Calculated properties

Q: What does r2SCAN+rVV10 give for P-4m2 Ga2AsP(001) [zincblende (100)] on Pnma SrSnO3(010), fit 3?
A: The work of separation per unit area is 1.69 J/m², the shortest nearest-neighbour distance across the interface is 1.83 Å and the interface dipole (ID) is -0.250 eV.